We ran LAK with a full core hole on r²SCAN geometries on an O atom (neighbours Ga at 1.85 Å (which has 4 O), Zn at 1.96 Å (4 O), In at 2.04 Å (5 O)) in underdense amorphous InGaZnO<sub>4</sub> of density 4.75 g/cm³ (defect-free quenched configuration #4, spectral broadening 1 eV, measured ZnO peak used as the energy calibration standard) (remark: such values missed their lab check; a learned potential made the glass) and found that its O K-edge onset energy (σ = 0.25 Mb) is 531.47 eV, its E<sub>centroid</sub> (O K-edge XAS, 528–548 eV) is 538.34 eV and its X-ray energy at which the O K-edge absorption has its only peak is 534.9 eV.